DFT results

- ZnMnIn4S8 [Cm]: r2SCAN+rVV10 shifted to the HSE06 gap calculated absorption onset relative to the band gap 0.90 eV, direct absorption onset at α = 10 μm⁻¹ 3.27 eV, α_direct at λ = 589 nm 0.079 per μm, limiting efficiency of a 0.5-micrometre-thick solar cell based on the direct absorption spectrum 8.2 %